Simulation summary

[HSE12] Sc2AlNbO7 (C2/m), C2/m configuration, 0% heteroatomic pairs: median ħω of optical transitions = 10.12 eV
[LAK] U2Hf (P6/mmm): heat of formation = 0.1 eV per atom
[LDA] Pt2AgNiSi4 (Pm): calculated energy gap = 0.0 eV
[HSE06+D3(BJ)] SnZrV2Se8 (P2/m), at 1 GPa: maximum local spin moment = 1.421 μB